Simulation summary

single Zr adatom at a close-packed step of Ir(100) by r2SCAN+rVV10 → distance to the nearest Ir atom at the step's foot 2.62 Å, atoms-in-molecules (Bader) charge at the step foot 1.65 e, Hirshfeld spin moment, absolute value, at the step's foot 0.00 μ_B